| Compound | Method | Remark | Result |
|---|---|---|---|
| isolated Ru adatom on W(110) with 25% Au in the top layer | RPBE | not checked against measurements; the adatom is metastable, as it's lower once it enters or rearranges the surface; the added element's arrangement is assumed | hopping barrier along the easiest diffusion direction 1.606 eV; E<sub>a</sub> (exchange mechanism, adatom with surface atom) 0.782 eV |
| Ta monomer on Ru(0001) | r2SCAN+rVV10 | this method missed its lab check on barriers | hopping barrier along the easiest diffusion direction 0.550 eV |
| lone Pd adatom on pristine Si(100) (asymmetric dimers, p(2×2) periodicity) | r2SCAN+rVV10 | this method missed its lab check on barriers | hopping barrier along the easiest diffusion direction 0.509 eV; ΔE<sub>hop</sub>, second easiest direction 0.635 eV |
| isolated Ru adatom on Ta(110) with 25% Pt in the top layer | r2SCAN+rVV10 | not checked against measurements; the added element's arrangement is assumed | hopping barrier along the easiest diffusion direction 1.121 eV; E<sub>a</sub> (exchange mechanism, adatom with surface atom) 0.873 eV |
| a single Mo adatom on Co(0001) with Ta in a quarter of its top layer | RPBE | not checked against measurements; the added element's arrangement is assumed | hopping barrier along the easiest diffusion direction 1.180 eV; E<sub>a</sub> (exchange mechanism, adatom with surface atom) 1.561 eV |
| single Cu adatom on graphene under 3% of biaxial tension | rev-vdW-DF2 | the same calculation in r2SCAN+rVV10 missed its lab check on barriers | hopping barrier along the easiest diffusion direction 0.003 eV |
| single Mo adatom on monolayer MoS2 under 3% of biaxial tension | DFT (PBEsol) | the same calculation in r2SCAN+rVV10 missed its lab check on barriers; assumes that the spin changes freely along the path | hopping barrier along the easiest diffusion direction 1.988 eV |
| single C_ad on clean Al<sub>2</sub>O<sub>3</sub>(0001) (α phase) | r2SCAN+rVV10 | this method missed its lab check on barriers | hopping barrier along the easiest diffusion direction 1.469 eV |
| Si/TiN(111) (single adatom, 1 ML NH adsorbed at next-layer N sites) | r2SCAN+rVV10 | this method missed its lab check on barriers; an idealized termination | hopping barrier along the easiest diffusion direction 0.837 eV |
| single Ru adatom on Cu(100) with both in-plane lattice constants reduced by 3% | DFT (PBEsol) | not checked against measurements | hopping barrier along the easiest diffusion direction 0.833 eV; E<sub>a</sub> (exchange mechanism, adatom with surface atom) 0.838 eV |
| a single Ir adatom on Ir(100) | r2SCAN+rVV10 | this method missed its lab check on barriers | hopping barrier along the easiest diffusion direction 1.238 eV; E<sub>a</sub> (exchange mechanism, adatom with surface atom) 0.594 eV |
| isolated W adatom on Mo(110) with 25% Sn in the top layer | r2SCAN+rVV10 | not checked against measurements; the added element's arrangement is assumed | hopping barrier along the easiest diffusion direction 2.071 eV; E<sub>a</sub> (exchange mechanism, adatom with surface atom) 2.143 eV |